Compound & System & Theory & Remark & Dopant or impurity segregation energy, bulk Ru substitutional site as zero (negative if trapped) [eV] \\
\hline
Zn at the hcp Ru (21-31) twin grain boundary & substitutional at the most compressed Ru site, one solute per 0.93 nm² & r2SCAN & this method missed its lab check & -0.33 \\